amorphous HfO2 with 6.7 OH per nm², HfCl4 adsorbed on a full inhibitor layer of acetylacetone (enol) (bound by Hacac + OH* → C5H7O2* + H2O; 3.3 per nm²), 1.19 nm² cell, gas at 10 Pa by transition-state theory on HSE06-D3(BJ)//r²SCAN+rVV10 (remark: not checked against measurements; one patch of a glass that a learned potential made; the adsorbed precursor has a lower state, perhaps behind a barrier; with estimated vibrations) → log10 θ_mol,eq (fractional, non-reactive) at 250 °C -7.0
bare ruthenium(0001), tris(acetylacetonato)ruthenium adsorbed on a full inhibitor layer of bis(dimethylamino)dimethylsilane (bound by SiMe2(NMe2)2 → SiC6H17N2* + ½ H2; 1.9 per nm²), less one molecule per cell,, 1.57 nm² slab cell, gas phase at 10 Pa by transition-state theory on r²SCAN+rVV10 (remark: not checked against measurements; it binds more strongly between the inhibitors; rates may be too high at low temperature; with estimated vibrations) → log10 θ_mol,eq (fractional, non-reactive) at 250 °C -3.8
amorphous SiO₂ surface with an OH density of 4.1 nm⁻², Mo(CO)6 adsorbed on a full inhibitor layer of octylphosphonic acid (bound by OctPO3H2 + OH* → PC8H18O3* + H2O; 4.1 per nm²), 1.45 nm² slab cell, gas phase at 10 Pa by transition-state theory on HSE06-D3(BJ)//r²SCAN+rVV10 (remark: not checked against measurements; one patch of a glass that a learned potential made; the slab has a lower form; with estimated vibrations) → log10 θ_mol,eq (fractional, non-reactive) at 250 °C -8.3
bare TiN(100), diethylzinc adsorbed on a full inhibitor layer of butanethiol (bound by BuSH → C4H9S* + ½ H2; 5.6 per nm²), 1.78 nm² cell, gas at 10 Pa by transition-state theory on r²SCAN+rVV10 (remark: not checked against measurements; its electronic state is in doubt; the reference layer relaxed to a lower form; with estimated vibrations) → log10 θ_mol,eq (fractional, non-reactive) at 250 °C -9.7